Calculated properties

[LDA] ordered Ga0.75Al0.25 in I4/mmm, under 4 GPa: density of states within about 0.2 eV of the Fermi level = 0.384 states/eV per atom, mean Fermi velocity = 14.79 10⁵ m/s
[PBEsol] Nb1 S4 W1 in Cm, +2.4% equibiaxial strain in (100), other strain components zero: density of states within about 0.2 eV of the Fermi level = 0.433 states/eV per atom
[LDA] ZrSnTe4 in P-3m1: density of states within about 0.2 eV of the Fermi level = 0.368 states/eV per atom
[rev-vdW-DF2] S1 Se1 Ti1 in P63mc (remark: doubtful): density of states within about 0.2 eV of the Fermi level = 0.187 states/eV per atom
[PBE] ordered HgTe0.5S0.5 in R-3m, constrained to the Ga2TeS lattice: density of states within about 0.2 eV of the Fermi level = 0.489 states/eV per atom, mean Fermi velocity = 6.789 10⁵ m/s
[PBE] Fe2Ni in I4/mmm: density of states within about 0.2 eV of the Fermi level = 0.802 states/eV per atom, mean Fermi velocity = 3.605 10⁵ m/s, spin polarisation near the Fermi level = -36.65 %, largest spin moment on one atom = 2.553 μB
[r2SCAN] Al8 Ba1 Zr1 in C2/m, under uniaxial strain of +3.6% in the [010] direction: density of states within about 0.2 eV of the Fermi level = 0.353 states/eV per atom, uniaxial stress, positive in tension = 2.531 GPa
[PBE] Cu1 Ni2 Sn1 in Ama2, (001) plane strained biaxially by +1%: density of states within about 0.2 eV of the Fermi level = 0.592 states/eV per atom, energy relative to the unstrained cell = 2.160 meV/atom, mean in-plane stress, positive in tension = 2.448 GPa
[revPBE] S2 Se2 Sn1 Ta1, 2D form: density of states within about 0.2 eV of the Fermi level = 0.399 states/eV per atom
[r2SCAN] Pt1 Si1 in Pmmn: density of states within about 0.2 eV of the Fermi level = 0.122 states/eV per atom
[PBE] Ba2NaOsO6 in Fm-3m: density of states within about 0.2 eV of the Fermi level = 0.499 states/eV per atom, spin polarisation near the Fermi level = 42.55 %, largest spin moment on one atom = 0.383 μB
[RPBE] C40 VSi2 in P6422, (10-10) plane strained biaxially by -4.5%: density of states within about 0.2 eV of the Fermi level = 0.496 states/eV per atom
[WC] ordered PtGe0.5Si0.5 in P21/m: density of states within about 0.2 eV of the Fermi level = 0.261 states/eV per atom
[PBE] ZnBiF6 in R-3, +2.4% uniaxial strain along [0001], other dimensions held: density of states within about 0.2 eV of the Fermi level = 0.256 states/eV per atom, energy relative to the unstrained cell = 1.279 meV/atom, uniaxial stress, positive in tension = 1.067 GPa
[PBEsol] NbRuNiSi2 in I-4m2: density of states within about 0.2 eV of the Fermi level = 0.567 states/eV per atom
[revPBE] C15 SrRh2: density of states within about 0.2 eV of the Fermi level = 1.203 states/eV per atom